{"compound": "InSiTe₂S", "space_group": "No. 5", "system": "at p = 1 GPa", "method": "rVV10", "volume [Å³ per atom]": 28.2}
{"compound": "CuAlSe₂", "space_group": "No. 84", "system": "biaxially strained by +2.25% in the (001) plane", "method": "MACE-MPA-0 (machine-learned potential)", "lowest optical phonon at the zone centre (negative if imaginary) [cm⁻¹]": 17.38}
{"compound": "GaBNAs", "space_group": "No. 187", "method": "MACE-MPA-0+D3(BJ) (machine-learned potential)", "remark": "doubtful: it relaxed to a cell whose proportions differ from the given one's by over 8%", "volume [Å³ per atom]": 15.1}
{"compound": "ordered PtS₁.₅Te₀.₅", "space_group": "No. 156", "system": "(0001) in-plane biaxial strain of +3%, no out-of-plane cell relaxation", "method": "rVV10", "density of states within about 0.2 eV of the Fermi level [states/eV per atom]": 0.251, "energy relative to the unstrained cell [meV/atom]": 23.68, "mean in-plane stress, positive in tension [GPa]": 5.724}
{"compound": "SbGa3P4", "space_group": "P3m1", "method": "revTPSS", "calculated band gap [eV]": 0.00}
{"compound": "ScPdCuGe₂", "space_group": "No. 119", "method": "DFT-r2SCAN", "lowest optical phonon at the zone centre (negative if imaginary) [cm⁻¹]": 91.50}
{"compound": "Ti₄PtZn", "space_group": "No. 65", "method": "PET-OMAD-S (machine-learned potential)", "bulk modulus [GPa]": 135}
{"compound": "hexagonal GaTe", "space_group": "No. 194", "method": "r2SCAN+D3(BJ)", "lowest optical phonon at the zone centre (negative if imaginary) [cm⁻¹]": 16.35}
{"compound": "Sn₂Pb₂S₂TeSe", "space_group": "No. 6", "method": "rev-vdW-DF2", "formation energy [eV per atom]": -0.48}
{"compound": "Zn₂GeO₄", "space_group": "No. 121", "system": "lattice fixed to that of Zn₂SiO₄", "method": "HSEsol", "calculated band gap [eV]": 3.95, "experimental value": "unstrained Zn2GeO4 (R-3): band gap 4.68 eV"}
{"compound": "AgCuGa2Te3S", "space_group": "Cm", "system": "-1.5% biaxial strain in the (001) plane", "method": "DFT-r2SCAN", "energy relative to the unstrained cell [meV/atom]": 2.492, "mean in-plane stress, positive in tension [GPa]": -1.020}
{"compound": "RbKZnO₂", "space_group": "No. 107", "method": "DFT-r2SCAN", "mean electron effective mass [electron masses]": 0.60}
{"compound": "RbGeSbBr₆", "space_group": "No. 149", "method": "optB88-vdW", "remark": "doubtful: it relaxed to a cell whose proportions differ from the given one's by over 8%; without LO-TO splitting", "highest zone-center phonon frequency [cm⁻¹]": 180}
{"compound": "Na2YBiTe4", "space_group": "P2/m", "method": "evGW0@PBEsol", "calculated band gap [eV]": 2.04}
{"compound": "CdPbSeTe", "space_group": "No. 156", "system": "at p = 4.5 GPa", "method": "PET-OMat-S+D3(BJ) (machine-learned potential)", "remark": "without LO-TO splitting", "highest zone-center phonon frequency [cm⁻¹]": 187}
{"compound": "BaIr₂Co", "space_group": "No. 160", "method": "MACE-MPA-0 (machine-learned potential)", "remark": "without LO-TO splitting", "highest zone-center phonon frequency [cm⁻¹]": 188}
{"compound": "MgGaP", "space_group": "No. 129", "method": "PET-OMAD-S (machine-learned potential)", "highest zone-centre vibration of the computed cell [cm⁻¹]": 355.2}
{"compound": "PbGeSi₄", "space_group": "No. 156", "method": "PET-OMAD-S (machine-learned potential)", "volume [Å³ per atom]": 23.2}
{"compound": "ZnCdSn2O6", "space_group": "R3", "method": "DFT-r2SCAN", "volume [Å³ per atom]": 11.9}
{"compound": "LaGaAl", "space_group": "No. 187", "method": "PET-OMat-S (machine-learned potential)", "formation energy [eV per atom]": -0.60}
{"compound": "Bi₂O₂Te", "space_group": "No. 139", "method": "SG4", "lowest optical phonon at the zone centre (negative if imaginary) [cm⁻¹]": 61.13}
{"compound": "Ir₅Al₃", "space_group": "No. 65", "method": "DFT-PBEsol", "density of states within about 0.2 eV of the Fermi level [states/eV per atom]": 0.767}
{"compound": "LaZn₅P", "space_group": "No. 123", "method": "DFT-HSE06", "bulk modulus [GPa]": 55}
{"compound": "Nb₂Ag", "space_group": "No. 140", "system": "lattice fixed to that of Nb₂Pd", "method": "r2SCAN+D3(BJ)-ATM", "remark": "doubtful: the average over energy may be far from the value at the Fermi level itself, and can even change the other way", "density of states within about 0.2 eV of the Fermi level [states/eV per atom]": 1.026}